We ran PBE on AlGaInP3 (Imm2) (+2% biaxial strain in the (001) plane, other dimensions held) and found that its lowest q = 0 optical phonon frequency ν_opt (minus sign if imaginary) is 76.91 1/cm.
We ran PBE on Na2HCl (R-3m) (-1% biaxial strain in the (10-10) plane) and found that its lowest q = 0 optical phonon frequency ν_opt (minus sign if imaginary) is 123.7 1/cm, its ⟨ε∞⟩ is 2.768 and its directionally averaged long-wavelength refractive index is 1.664.
We ran LDA on β-quartz GeO2 (P6222) and found that its lowest q = 0 optical phonon frequency ν_opt (minus sign if imaginary) is -102.6 1/cm.
When ordered Sc0.5In0.5N (P4/mmm) (+1.2% uniaxial strain along [110]) is calculated with PBEsol, the lowest q = 0 optical phonon frequency ν_opt (minus sign if imaginary) is 140.3 1/cm.
We ran PBEsol on an atomically thin sheet of Sc2SeTe2 and found that its lowest q = 0 optical phonon frequency ν_opt (minus sign if imaginary) is 54.09 1/cm.
When 2H-CSi (-2% biaxial strain in the (11-20) plane) is calculated with GFN1-xTB (tight binding), the lowest q = 0 optical phonon frequency ν_opt (minus sign if imaginary) is 226.9 1/cm.
When As2Ru2Sr (I4/mmm) (-1% uniaxial strain along [100]) is calculated with SevenNet-0 (machine-learned potential), the lowest q = 0 optical phonon frequency ν_opt (minus sign if imaginary) is 50.54 1/cm.
When GeS4SbY (I-4m2) is calculated with PBE, the lowest q = 0 optical phonon frequency ν_opt (minus sign if imaginary) is -136.4 1/cm.
We ran PBE on AlN2W (P-3m1) and found that its lowest q = 0 optical phonon frequency ν_opt (minus sign if imaginary) is 209.8 1/cm.
When InGaNSb (Pmm2) is calculated with PBE, the lowest q = 0 optical phonon frequency ν_opt (minus sign if imaginary) is 68.82 1/cm.
We ran r2SCAN on Ge (Cmcm) and found that its lowest q = 0 optical phonon frequency ν_opt (minus sign if imaginary) is 32.93 1/cm.
We ran PBE+D4 on alpha-quartz O2Si (P3221) (+2% biaxial strain in the (0001) plane) and found that its lowest q = 0 optical phonon frequency ν_opt (minus sign if imaginary) is 121.0 1/cm.
When AlVZn2 (P4/mmm) (-3% biaxial strain in the (100) plane, other dimensions held) is calculated with PBE, the lowest q = 0 optical phonon frequency ν_opt (minus sign if imaginary) is 178.3 1/cm.
We ran PBE on an atomically thin sheet of S2Ta (+2.4% biaxial strain in its plane) and found that its lowest q = 0 optical phonon frequency ν_opt (minus sign if imaginary) is 203.9 1/cm.
We ran LDA on ZnSnSSe (P3m1) and found that its lowest q = 0 optical phonon frequency ν_opt (minus sign if imaginary) is 42.24 1/cm.
We ran PBEsol on CuAu-I ordered GaInAs2 (P-4m2) (+1% biaxial strain in the (001) plane, other dimensions held) and found that its lowest q = 0 optical phonon frequency ν_opt (minus sign if imaginary) is 60.07 1/cm.
We ran PBEsol on Ti4C3N (Pm-3m) and found that its lowest q = 0 optical phonon frequency ν_opt (minus sign if imaginary) is 295.9 1/cm.
We ran MACE-MPA-0 (machine-learned potential) on HfO6Sr2Ti (Pmm2) and found that its lowest q = 0 optical phonon frequency ν_opt (minus sign if imaginary) is -159.9 1/cm.
When L12 AuCu3 (Pm-3m) is calculated with CHGNet 0.3.0 (machine-learned potential), the lowest q = 0 optical phonon frequency ν_opt (minus sign if imaginary) is 85.50 1/cm.
When NiO (P42/mmc) (+2% uniaxial strain along [100]) is calculated with rigid-ion Morse (force field), the lowest q = 0 optical phonon frequency ν_opt (minus sign if imaginary) is 105.8 1/cm.
We ran SevenNet-0 (machine-learned potential) on Cu2HgO4 (I41/amd) and found that its lowest q = 0 optical phonon frequency ν_opt (minus sign if imaginary) is 41.62 1/cm.
When GeMg2O6Sn (R3) is calculated with PET-OMat-S (machine-learned potential), the lowest q = 0 optical phonon frequency ν_opt (minus sign if imaginary) is 195.8 1/cm.
When PbSi5 (C2/m) is calculated with PET-OMat-S (machine-learned potential), the lowest q = 0 optical phonon frequency ν_opt (minus sign if imaginary) is 39.53 1/cm.
We ran MACE-MPA-0 (machine-learned potential) on pyrochlore La2Ti2O7 (Fd-3m) (+2% biaxial strain in the (001) plane, other dimensions held) and found that its lowest q = 0 optical phonon frequency ν_opt (minus sign if imaginary) is -218.0 1/cm.